{"compound": "D022 Al3Hf(112) with 16.4 O atoms per nm², deposited at random and annealed", "system": "mean of 2 samples, 116 Å² surface cell", "method": "PBEsol + Boltzmann transport", "remark": "the same calculation in r2SCAN missed its lab check on pure metals", "surface diffuseness 1 − p (0 = fully specular)": 0.870, "thickness-normalized surface resistivity contribution, Δρ·t per surface, thick film, current-direction average [μΩ cm nm]": 22.99, "resistivity increase due to surface scattering times film thickness, per surface, for thick films carrying current along [111̄] [μΩ cm nm]": 26.82, "resistivity increase due to surface scattering times film thickness, per surface, for thick films carrying current along [11̄0] [μΩ cm nm]": 19.12}